First-principles data

At the PET-MAD-S 1.6 (machine-learned potential) level, the potassium calcium phosphide KCaP in P4/nmm (remark: without LO-TO splitting) shows a highest phonon wavenumber at q = 0 (without LO–TO splitting) of 271 cm^-1.
At the DFT-PBEsol level, the lanthanum lead oxide LaPbO in P4/nmm (remark: doubtful) shows a N(E) within ~0.4 eV of E_F of 0.297 states/eV per atom.
At the PET-OMAD-S (machine-learned potential) level, the cesium rubidium thallium chloride Cs₂RbTlCl₄ in I4/mmm (uniaxial [001] strain of -1%) shows an elastic strain energy of 0.450 meV atom⁻¹ and a uniaxial stress (+ tensile, − compressive) of -0.392 GPa.
At the DFT-PBEsol level, ordered Mg₀.₇₅Cd₀.₂₅ in Fm3̄m (constrained to the Mg₃Nd lattice) (remark: without LO-TO splitting) shows a highest phonon wavenumber at q = 0 (without LO–TO splitting) of 179 cm^-1.
At the SevenNet-0 (machine-learned potential) level, L12 ZrAl₃ (P = 12 GPa) (remark: without LO-TO splitting) shows a highest phonon wavenumber at q = 0 (without LO–TO splitting) of 337 cm^-1.
According to DFT (r2SCAN), Al₃PAsSb in Cm (P = 1 GPa) has a calculated band gap E_g of 1.12 eV.
According to optB88-vdW, the cesium lithium antimonide Cs₂LiSb in F4̄3m has a wavenumber of the lowest-lying optical phonon at the Brillouin zone centre (negative if imaginary) of 63.72 cm^-1.
According to PBEsol+DMFT, the vanadium tungsten oxide VWO₅ in Amm2 has a largest screened d-shell local moment in the paramagnetic phase of 0.656 μ_B, a largest equal-time local magnetic moment of any d shell of 1.559 μ_B and a quasiparticle mass renormalization of 2.192.
At the DFT-PBEsol level, Mg3Sc2O6 in R3m shows a heat of formation of -3.04 eV atom⁻¹.
According to rev-vdW-DF2, HfZrSe3Te in P3m1 has a N(E) within ~0.2 eV of E_F of 0.205 states/eV per atom.
At the hybrid DFT (HSE06) level, intermetallic Ru₂Rh₄In₅Ga in I4mm (uniaxial [110] strain of +1%) shows a calculated band gap E_g of 0.00 eV.
According to DFT-PBEsol, CsBa2F5 in I4/mmm has a wavenumber of the lowest-lying optical phonon at the Brillouin zone centre (negative if imaginary) of -66.71 cm^-1, a mean electronic dielectric constant ε_∞ of 2.426, a direction-averaged n(0) of 1.558 and a n_e − n_o of -0.023.
According to DFT (LDA), AgGa₃As₂Se₂ in P4̄m2 has a B_0 of 71 GPa.
According to DFT-PBEsol, K3Na3O2S in Cm (remark: doubtful) has a mean electronic dielectric constant ε_∞ of 3.502 and a direction-averaged n(0) of 1.871.
According to rev-vdW-DF2, the strontium carbide SrC₂ in P4₂/mnm has a wavenumber of the lowest-lying optical phonon at the Brillouin zone centre (negative if imaginary) of -81.20 cm^-1.
According to SevenNet-l3i5 (machine-learned potential), intermetallic ZrAuCu₄ in P6/mmm (remark: without LO-TO splitting) has a highest phonon wavenumber at q = 0 (without LO–TO splitting) of 200 cm^-1.
According to DFT-PBEsol, Cd₂AsI in I4̄2d (constrained to the Cd₂AsBr lattice) (remark: without LO-TO splitting) has a highest phonon wavenumber at q = 0 (without LO–TO splitting) of 267 cm^-1.
At the DFT (r2SCAN) level, Mn2Fe2Ni in I4mm (+0.5% uniaxial strain along [001]) (remark: without LO-TO splitting) shows a highest phonon wavenumber at q = 0 (without LO–TO splitting) of 299 cm^-1.
According to hybrid DFT (HSE06), YVOSe2 in C2/m (at 5 GPa) has a maximum spin magnetic moment on a single atom of 1.880 μ_B.
At the DFT-PBEsol level, MgPb₃S₃Se in R3m shows an average volume per atom of 24.3 Å³/atom.
According to PET-OMat-S (machine-learned potential), RbCO₃ in R3̄c ((112̄0) in-plane biaxial strain of -3.6%, no out-of-plane cell relaxation) (remark: doubtful: the result may have an error that comes from the set-up or the analysis; without LO-TO splitting) has a highest phonon wavenumber at q = 0 (without LO–TO splitting) of 1380 cm^-1.
According to hybrid DFT (HSE06), NaZnSb in F-43m has a calculated band gap E_g of 0.81 eV.
At the DFT-PBEsol level, SbCu in P6₃/mmc shows a basal-plane resistivity due to electron-phonon scattering at 300 K of 10.96 micro-ohm cm, a phonon-limited resistivity along the c axis at 300 K of 10.64 micro-ohm cm, an electron-phonon coupling parameter of 0.572 and an average distance an electron travels between collisions at 300 K of 8.275 nm.
At the DFT-PBEsol level, the zinc gallium oxide Zn₂Ga₂O₅ in R3m shows a single-crystal elastic constant C13 of 111.9 GPa, a single-crystal elastic constant C33 of 294.2 GPa, a single-crystal elastic constant C44 of 49.76 GPa, a Poisson's ratio (Voigt–Reuss–Hill average) of 0.367, a polycrystalline longitudinal elastic wave velocity v_l of 6.408 km/s and a transverse acoustic velocity v_T in polycrystalline form of 2.937 km/s.